Calculated properties

Calculations on the neutral Ga self-interstitial (Ga(i)) in cubic AgGa7 (Fm-3m, No. 225) (Ag-rich limit, 32-atom supercell) with GGA-PBEsol (remark: doubtful: the cell, or its vacuum, may be too small for this result) yield a formation energy of 0.75 eV.

Calculations on a neutral O vacancy (V(O)) in tetragonal Ba2IrO4 (P4/mmm, No. 123) (28 atoms per supercell) with LDA (remark: not the ground state) yield a net spin moment of the cell of 7.976 μB and a largest spin moment on one atom of 1.478 μB.

With HSE, we obtain for Sc4GaAl3N8 (Cm) a computed widest gap near the Fermi level of 3.810 eV and a computed gap between filled and empty levels of 3.810 eV.

Calculations on a Li-for-Ag substitution (Li(Ag)) in tetragonal Ag2CuSbSe4 (I-42m, No. 121) (site fraction 1/8) with AM05 (remark: doubtful: it includes the strain energy of another functional's geometry) yield a substitution energy of -1.74 eV.

Calculations on a Lu-for-Y substitution (Lu(Y)) in rhombohedral MgYAu4Zn2 (R-3m, No. 166) (site fraction 1/4) with SCAN+rVV10 (remark: doubtful: it includes the strain energy of another functional's geometry) yield a substitution energy of 0.31 eV.

With GGA-PBEsol, we obtain for a F-for-O substitution (F(O)) (5-fold site) in hexagonal RbLiCrO4 (P63, No. 173) (site fraction 1/24) a net spin moment of the cell of 1 μB and a largest spin moment on one atom of 0.701 μB.

Calculations on monoclinic InAl3As2Sb2 (Cm, No. 8) with GGA-PBEsol yield a transverse speed of sound in a polycrystal of 2.544 km/s and an elastic Debye temperature of 280.7 K.

Calculations on the orthorhombic Zr2Co2Al(010) surface (Immm, No. 71) (thickness t = 15.6 Å) with LDA yield a computed band gap of 0.00 eV.

With HSE, we obtain for a S-for-O substitution (S(O)) (site 1 of 2) in orthorhombic LuH2O2Cl (Pnma, No. 62) (site fraction 1/16) a computed widest gap near the Fermi level of 5.576 eV and a computed gap between filled and empty levels of 5.576 eV.

When TiS2 (P-3m1) is measured, a = 3.408, c = 5.701 Å (CdI2 type). Calculations on 1T-TiS2 (P-3m1, No. 164) with r2SCAN+rVV10 yield a lattice constant a of 3.411 Å and a lattice constant c of 5.738 Å.

Calculations on a neutral Pb vacancy (V(Pb)) in tetragonal Sc2Pd2Pb (P4/mbm, No. 127) (30 atoms per supercell) with MS-PBEl yield a density of states within about 0.4 eV of the Fermi level of 0.574 states/eV per atom.

With GGA-PBEsol, we obtain for orthorhombic Zr5In (Cmmm, No. 65) a lowest optical phonon at the zone centre (negative if imaginary) of 94.88 cm⁻¹.

With GGA-PBEsol, we obtain for the (101) surface of Hf4CuGa (P4/mcc) (6.1 Å film) a density of states within about 0.2 eV of the Fermi level of 1.137 states/eV per atom.

With GGA-PBEsol, we obtain for a C-for-B substitution (C(B)) in tetragonal Mg2Rh5AlB2 (P4/mbm, No. 127) (site fraction 1/8) a substitution energy of 1.82 eV.

With MS0, we obtain for the rhombohedral Mg3Hf2(11-20) surface (R-3m, No. 166) (thickness t = 6.3 Å) a work function of 3.31 eV.

Calculations on the rhombohedral InGa3N2Sb2(11-20) surface (R3m, No. 160) (thickness t = 5.7 Å) with r²SCAN yield a mean distance to the nearest neighbour of 2.206 Å, a distance between the film's outermost nuclei of 4.986 Å and a shortest distance between two atoms of 1.861 Å.